We ran RPBE-D3//r2SCAN+rVV10 on AlMe2Cl adsorbed on β-Si3N4(0001) with 6.0 NH2 and 6.0 NH per nm² (coverage 0.67 per nm², intact) (remark: not checked against measurements; counts from the monomer, though the vapour can be largely dimers) and found that its adsorbate binding energy Eb (more negative = stronger binding) is -1.65 eV. When CO adsorbed on Si(111), with one CH3 on each top Si atom (coverage 0.87 per nm², intact) is calculated with r2SCAN+rVV10 (remark: not checked against measurements), the adsorbate binding energy Eb (more negative = stronger binding) is -0.10 eV. When NH3 adsorbed on α-cristobalite SiO2(101) with 4.9 NH2 per nm² (coverage 0.61 per nm², intact) is calculated with RPA+rSE@PBEsol//r2SCAN+rVV10 (remark: not checked against measurements; the surface is metastable, as it has a lower form), the adsorbate binding energy Eb (more negative = stronger binding) is -0.40 eV. We ran optB88-vdW//rev-vdW-DF2 on HBr on the (110) surface of molybdenum precovered with 6.2 bromine atoms per nm² (1.12 nm² cell) (remark: the same calculation in rev-vdW-DF2 missed its lab check on clean surfaces) and found that its adsorption energy ΔE_ads (exothermic negative) is -0.49 eV and its ΔΔE_ads vs. clean surface (positive = weaker binding) is 0.01 eV. We ran rev-vdW-DF2//r2SCAN+rVV10 on Zr(NEtMe)4 adsorbed on amorphous Al2O3 with 7.2 OH per nm² (coverage 0.45 per nm², intact) (remark: not checked against measurements; one small patch, and a learned potential made the glass; the surface is metastable, as it has a lower form; at best metastable, as a reacted form is lower in r2SCAN+rVV10; a bond of the surface opens) and found that its adsorbate binding energy Eb (more negative = stronger binding) is -1.57 eV. We ran ωB97M-V//r2SCAN+rVV10 on SF6 adsorbed on hydroxylated rutile SnO2(110), with 4.7 terminal OH and 4.7 bridging OH per nm² (coverage 0.78 per nm², intact) (remark: not checked against measurements; depends on the slab's thickness) and found that its adsorbate binding energy Eb (more negative = stronger binding) is -0.29 eV. We ran r2SCAN+rVV10 on clean C54-TiSi2(001) with adsorbed Mo(CO)6 (coverage 0.64 per nm², intact) (remark: not checked against measurements; the thin slab distorts; the surface is metastable, as it has a lower form; at best metastable, as a reacted form is lower in r2SCAN+rVV10) and found that its adsorbate binding energy Eb (more negative = stronger binding) is -3.37 eV. When SiMe2Cl2 adsorbed on bare W(110) (coverage 0.88 per nm², intact) is calculated with vdW-DF2 (remark: the same calculation in r2SCAN+rVV10 missed its lab check; at best metastable, as a reacted form is lower in r2SCAN+rVV10), the adsorbate binding energy Eb (more negative = stronger binding) is -0.42 eV. When O3_ads on platinum (111) is calculated with rev-vdW-DF2 (remark: this method missed its lab check), the adsorption energy ΔE_ads (exothermic negative) is -1.86 eV and the energy of formation from H2O(g) and H2(g) is 6.73 eV. We ran HSE06-D3//r2SCAN+rVV10 on SO2 adsorbed on amorphous HfO2 with 6.7 OH per nm² (coverage 0.84 per nm², intact) (remark: not checked against measurements; distant slab atoms move, so it may depend on the cell's size; one small patch, and a learned potential made the glass) and found that its adsorbate binding energy Eb (more negative = stronger binding) is -1.30 eV. We ran r2SCAN+rVV10//rev-vdW-DF2 on cyclo[CH(CH2CH3)CH2CH2CH2CH2]/RuAl(100) adsorption system (Al-terminated surface) (remark: the same calculation in rev-vdW-DF2 missed its lab check) and found that its adsorption energy ΔE_ads (exothermic negative) is -0.57 eV and its energy of formation from CH4(g) and H2(g) is 4.70 eV. When Al(C2H5)2Cl adsorbed on Al/Sc-terminated Al3Sc(111) is calculated with RPBE//rev-vdW-DF2 (remark: the same calculation in rev-vdW-DF2 missed its lab check), the adsorption energy ΔE_ads (exothermic negative) is -0.51 eV and the E_form using solid Al and CH4, HCl and H2 gases as references is 1.63 eV. We ran r2SCAN+rVV10 on benzaldehyde adsorbed on TiN(111), with a full layer of NH in the places of the next N (coverage 1.08 per nm², intact) (remark: not checked against measurements; an idealized termination) and found that its adsorbate binding energy Eb (more negative = stronger binding) is -0.73 eV. When SiMe3(NEt2) adsorbed on Ru(0001), with a quarter layer of O in hcp hollows (2×2) (coverage 0.99 per nm², intact) is calculated with vdW-DF2 (remark: not checked against measurements), the adsorbate binding energy Eb (more negative = stronger binding) is -0.80 eV. We ran rev-vdW-DF2//r2SCAN+rVV10 on adsorbed TiCl4 on fluorinated monoclinic-phase ZrO2(001) with a bridging F density of 7.5 nm⁻² (coverage 0.93 per nm², intact) (remark: not checked against measurements) and found that its adsorbate binding energy Eb (more negative = stronger binding) is -1.56 eV. When the cyclic fragment cyclo[C(CH3)CH2CH2CH2CH] on the Si-terminated PtSi(011) slab (cell axes b < a < c) is calculated with rev-vdW-DF2 (remark: this method missed its lab check), the adsorption energy ΔE_ads (exothermic negative) is -1.78 eV and the energy of formation from CH4(g) and H2(g) is 3.46 eV. We ran RPBE-D3//r2SCAN+rVV10 on Si(OEt)4 adsorbed on Si0.5Ge0.5(100)-(2×1), with one H on each dimer atom (coverage 0.82 per nm², intact) (remark: not checked against measurements; one random arrangement of the alloy) and found that its adsorbate binding energy Eb (more negative = stronger binding) is -0.55 eV.